Simulation summary

GGA-PBEsol gives MgHg2STeSe in Cm an avg. distance from Te to its 4 NNs of 2.776 angstrom and an avg. distance from Se to its 4 NNs of 2.644 angstrom.
GGA-PBEsol gives ordered Ir₂Te₁.₂₅S₁.₇₅ in No. 1 an avg. distance from Te to its 4 NNs of 2.575 angstrom.
HSE06 hybrid DFT gives AgCuGa₂Te₂Se₂ in No. 5 an avg. distance from Te to its 4 NNs of 2.645 angstrom and an avg. distance from Se to its 4 NNs of 2.522 angstrom.
r2SCAN meta-GGA predicts that ordered CdSe₀.₂₅Te₀.₅S₀.₂₅ in No. 6 has an avg. distance from Te to its 4 NNs of 2.800 angstrom and an avg. distance from S to its 4 NNs of 2.612 angstrom.
GGA-PBEsol gives CdHgZn2Te3Se in Pm an avg. distance from Te to its 4 NNs of 2.708 angstrom and an avg. distance from Se to its 4 NNs of 2.603 angstrom.
r2SCAN meta-GGA gives Be2Hg8Se6TeS3 in C2 an avg. distance from Te to its 4 NNs of 2.659 angstrom and an avg. distance from S to its 4 NNs of 2.518 angstrom.
r2SCAN meta-GGA predicts that Zn₆TeSe₅ in No. 5 has an avg. distance from Te to its 4 NNs of 2.634 angstrom and an avg. distance from Se to its 4 NNs of 2.509 angstrom.
r2SCAN meta-GGA gives Cu4Ge2S2TeSe3 in P1 an avg. distance from Te to its 4 NNs of 2.545 angstrom.
GGA-PBEsol gives ordered RbNaCdTe₁.₅Se₀.₅ in No. 6 an avg. distance from Te to its 4 NNs of 2.974 angstrom and an avg. distance from Se to its 4 NNs of 2.790 angstrom.
GGA-PBEsol predicts that ordered Cd₀.₇₅Zn₀.₂₅S₀.₂₅Te₀.₅Se₀.₂₅ in No. 6 has an avg. distance from Te to its 4 NNs of 2.745 angstrom and an avg. distance from Se to its 4 NNs of 2.622 angstrom.
GGA-PBEsol gives Zn4STeSe2 in Pm an avg. distance from Te to its 4 NNs of 2.572 angstrom and an avg. distance from Se to its 4 NNs of 2.445 angstrom.
HSE06 hybrid DFT predicts that ordered Cu₂HgSiTe₃.₅S₀.₅ in No. 1 has an avg. distance from Te to its 4 NNs of 2.641 angstrom.
GGA-PBEsol predicts that ordered Cd₀.₅Zn₀.₅Te₀.₇₅S₀.₂₅ in No. 8 has an avg. distance from Te to its 4 NNs of 2.708 angstrom and an avg. distance from S to its 4 NNs of 2.495 angstrom.
GGA-PBEsol gives ordered BaCu₂Te₁.₂₅Se₀.₇₅ in No. 6 an avg. distance from Te to its 4 NNs of 2.628 angstrom.
r2SCAN meta-GGA predicts that PdPt₃Te₇Se in No. 1 has an avg. distance from Te to its 4 NNs of 2.812 angstrom.
HSE06 hybrid DFT gives MgCd₃Zn₂Te₆ in No. 8 an avg. distance from Te to its 4 NNs of 2.776 angstrom.
HSE06 hybrid DFT gives Sc8Te3Se9 in C2 an avg. distance from Te to its 4 NNs of 2.884 angstrom and an avg. distance from Se to its 4 NNs of 2.721 angstrom.
r2SCAN meta-GGA gives CaBiTe₂Br in No. 12 an avg. distance from Te to its 4 NNs of 3.133 angstrom.
HSE06 hybrid DFT gives ordered BeZn₂Te₀.₅Se₂.₅ in No. 8 an avg. distance from Te to its 4 NNs of 2.515 angstrom and an avg. distance from Se to its 4 NNs of 2.416 angstrom.
r2SCAN meta-GGA predicts that ordered AgGaTe₀.₂₅S₀.₂₅Se₁.₅ in No. 1 has an avg. distance from Te to its 4 NNs of 2.749 angstrom.
r2SCAN meta-GGA gives ordered Ag₂SiTe₀.₅Se₂.₅ in No. 8 an avg. distance from Te to its 4 NNs of 2.699 angstrom and an avg. distance from Se to its 4 NNs of 2.548 angstrom.
HSE06 hybrid DFT gives Cd₂Zn₄S₂Te₃Se in No. 8 an avg. distance from Te to its 4 NNs of 2.666 angstrom and an avg. distance from Se to its 4 NNs of 2.512 angstrom.
GGA-PBEsol gives Bi4P4Te3S in Pm an avg. distance from Te to its 4 NNs of 3.105 angstrom and an avg. distance from S to its 4 NNs of 2.845 angstrom.
HSE06 hybrid DFT predicts that Cd2Zn4STe4Se in Cm has an avg. distance from Te to its 4 NNs of 2.697 angstrom and an avg. distance from Se to its 4 NNs of 2.544 angstrom.